| compound | space group | case | method | remark | result |
|---|---|---|---|---|---|
| MgTiCu4 | P4/mmm | neutral Ti vacancy, 24-atom cell, from the pure elements | MS1 | doubtful: it includes the strain energy of another functional's geometry | energy of formation 2.40 eV |
| ilmenite-type TiZnO3 | R-3, #148 | cobalt replacing zinc, 1 in 8 | PBEsol+DMFT | - | largest long-lived d-shell local moment in the paramagnetic state 2.838 μB; maximum instantaneous local moment of a d shell 2.871 μB |
| (110) CuScSe2 surface | C2/m, #12 | 11.1 Å film | BEEF-vdW | - | ionization potential 5.50 eV |
| ZrGe3 | Cmcm | (001) surface, 7.6 Å film | r2SCAN | - | average nearest-neighbor distance ⟨d_NN⟩ 2.560 Å; slab thickness d between the centres of the outermost atoms 5.839 Å; shortest interatomic distance 2.466 Å |